Simulation summary

h-BN | optB86b-vdW | net magnetic moment μ 0.00 μB/atom
AcZnAsO (P4/nmm, No. 129) | DFT-r2SCAN | net magnetic moment μ 0.00 μB/atom
Li2BiO2(OH) (P21/m) | r2SCAN+D4 | net magnetic moment μ 0.00 μB/atom
Sr2Y2P3H (R-3m) | DFT-HSE06 | net magnetic moment μ 0.00 μB/atom
Dy2HgSn (Fm-3m, No. 225) | DFT-r2SCAN (remark: 4f moments left out) | net magnetic moment μ 0.00 μB/atom
La4O5F2 (R-3m, No. 166) | DFT-r2SCAN | net magnetic moment μ 0.00 μB/atom
BaIr3Ga2 (P6/mmm, No. 191) | DFT-r2SCAN | net magnetic moment μ 0.00 μB/atom
TaOsSb (P4/nmm, No. 129) | DFT-r2SCAN | net magnetic moment μ 0.00 μB/atom
NiSi2AsP2 (Imm2) | DFT-PBEsol | net magnetic moment μ 0.00 μB/atom
BaAuTeF (Cmme, No. 67) | r2SCAN+rVV10 | net magnetic moment μ 0.00 μB/atom
Hg2AlSBr2 (C2/m, No. 12) | r2SCAN+rVV10 | net magnetic moment μ 0.00 μB/atom
LiTl2IrCl6 (P-3m1, No. 164) | r2SCAN+rVV10 | net magnetic moment μ 0.00 μB/atom
SrTeO4 (P2/c, No. 13) | DFT-HSE06 | net magnetic moment μ 0.00 μB/atom
Li5B2 (R-3m, No. 166) | r2SCAN+rVV10 | net magnetic moment μ 0.00 μB/atom
BaOsPF (P4/nmm) | DFT-r2SCAN | net magnetic moment μ 0.00 μB/atom
Tl3In2F7 (Amm2) | DFT-r2SCAN | net magnetic moment μ 0.00 μB/atom
Rb6HgSe4 (P63mc, No. 186) | r2SCAN+rVV10 | net magnetic moment μ 0.00 μB/atom
RbCd2SbBr2 (P-4m2) | r2SCAN+rVV10 | net magnetic moment μ 0.00 μB/atom
rhombohedral GeTe | rev-vdW-DF2 | net magnetic moment μ 0.00 μB/atom
Cs2PtO (P-3m1, No. 164) | DFT-HSE06 | net magnetic moment μ 0.00 μB/atom
TiSiAs4O14 (C2) | r2SCAN+D4 | net magnetic moment μ 0.00 μB/atom
ZrICl (C2/m) | DFT-r2SCAN | net magnetic moment μ 0.00 μB/atom
Ca2Pd2CuGe3 (Amm2, No. 38) | DFT-r2SCAN | net magnetic moment μ 0.00 μB/atom
half-Heusler ZrCoAs | DFT-r2SCAN | net magnetic moment μ 0.00 μB/atom